Computed values

compound & system & theory & remark & stable charge state across the a-InGaZnO$_4$ band gap [e] \\
\hline
interstitial H near the interface of amorphous SiO$_2$ on amorphous InGaZnO$_4$ (model 2) & amorphous InGaZnO$_4$ layer, 3.5 Å away from interface 2, bonded to 1 oxygen when the charge is +1, and to 1 gallium and 1 indium when it is -1 & HSE06 & one site in one model; shallow levels aren't counted; its depth differs with its charge & 1 \\
an O vacancy near the interface of amorphous Al2O3 on amorphous InGaZnO4 & 2.4 Å into the amorphous InGaZnO4 from interface 1 & HSE06 & one site in one model; shallow levels aren't counted; a nearby site is lower; a lower state of another sort isn't counted; a lower structure may be missing & 2 \\
H interstitial near the amorphous HfO$_2$/amorphous InGaZnO$_4$ interface & depth of 1.3 Å in amorphous HfO$_2$ from interface 1, 1 O neighbor(s) in charge state +1, 2 Hf neighbor(s) in charge state -1 & r2SCAN & one site in one model; shallow levels aren't counted & 1 \\